## Bi2MgNi2Ti (11-20) (R3m), 4.3 Å thin film
PBEsol results
computed energy gap: 0.28 eV